With DFT-r2SCAN, we obtain for intermetallic Sr₂PdAg₃Sn₄ [P4̄m2] a volume-normalised absorption cross-section of a small spherical particle in water over 400–700 nm of 28 μm²/μm³ and a volume-normalised absorption cross-section of a small spherical particle in water over 700–1350 nm of 4.9 μm²/μm³.
With DFT-r2SCAN, we obtain for Mg₂Pd₈Si (magnesium palladium silicide) [Immm] a reflectance at a wavelength of 450 nm of 55 %, a reflectance at a wavelength of 550 nm of 61 %, a reflectance at a wavelength of 633 nm of 62 % and a reflectance at a wavelength of 650 nm of 62 %.
Calculations on intermetallic Mg₃Ni₂IrIn₃ [P6̄2m] with DFT-r2SCAN yield a mean atoms-in-molecules (AIM) basin volume for Mg of 5.7 Å3, a mean atoms-in-molecules (AIM) basin volume for Ni of 19.0 Å3, a mean atoms-in-molecules (AIM) basin volume for Ir of 29.9 Å3 and a mean atoms-in-molecules (AIM) basin volume for In of 22.7 Å3.
With DFT-r2SCAN, we obtain for Ba₂MgGa₄Ge₃ (barium magnesium gallium germanide) [P4̄m2] an absolute value of the nuclear quadrupole coupling constant of magnesium of 5.87 MHz and a highest NQR transition frequency for Mg of 1.76 MHz.
Calculations on intermetallic Y₂Ni₂Sn [Immm] with DFT-r2SCAN yield a C11 of 151 GPa, a C12 of 84.7 GPa, a C13 of 86.7 GPa, a C22 of 135 GPa, a C23 of 65.5 GPa and a C33 of 122 GPa.
Calculations on La₈Ir₃AuTe₄ (lanthanum iridium gold telluride) [R3̄m] with r2SCAN+rVV10 yield a volume-normalised absorption cross-section of a small spherical particle in water over 400–700 nm of 8.6 μm²/μm³ and a volume-normalised absorption cross-section of a small spherical particle in water over 700–1350 nm of 11 μm²/μm³.
With DFT-r2SCAN, we obtain for CeFe₂Si₂ (cerium iron silicide) [I4/mmm] an average volume per atom of 16.4 A^3/atom.
With DFT-r2SCAN, we obtain for PuAlB₄ (plutonium aluminum boride) [Pbam] a plutonium 6d occupation number per atom of 2.5, a centre of gravity of the occupied Pu 6d states with respect to the Fermi energy of -4.52 eV, a plutonium 5f occupation number per atom of 5.3, a centre of gravity of the occupied Pu 5f states with respect to the Fermi energy of -0.69 eV, an aluminum 3p occupation number per atom of 1.4 and a centre of gravity of the occupied Al 3p states with respect to the Fermi energy of -5.88 eV.
With DFT-r2SCAN, we obtain for YMnNiSi₂ (yttrium manganese nickel silicide) [I4̄m2] a mean atoms-in-molecules (AIM) basin volume for Y of 14.8 Å3, a mean atoms-in-molecules (AIM) basin volume for Mn of 12.8 Å3, a mean atoms-in-molecules (AIM) basin volume for Ni of 14.7 Å3 and a mean atoms-in-molecules (AIM) basin volume for Si of 18.4 Å3.
With DFT-r2SCAN, we obtain for Ca6Ag5Ga [Cmmm] a mean atoms-in-molecules (AIM) basin volume for Ca of 15.1 Å3, a mean atoms-in-molecules (AIM) basin volume for Ag of 34.7 Å3 and a mean atoms-in-molecules (AIM) basin volume for Ga of 35.6 Å3.
With DFT-r2SCAN, we obtain for SrZn(SO₄)₂ [R3̄] an electron effective mass for density of states calculations of 0.52 m0, a N_C (300 K) of 9.5e+18 per cm³, a splitting between the lowest and second-lowest conduction bands of 2.26 eV, a hole effective mass m_h* of 4.2 m0, a hole density-of-states effective mass of 18 m0 and a N_v at 300 K of 1.9e+21 per cm³.
With DFT-r2SCAN, we obtain for Y₂IrInC (yttrium iridium indium carbide) [P4/mmm] a modulus of elasticity in shear of 49.9 GPa, a Young modulus of 130 GPa, a Poisson's ratio of 0.31, a crystal density of 8.25 g cm⁻³, a bulk modulus (K) of 102 GPa and a universal anisotropic index of 2.2.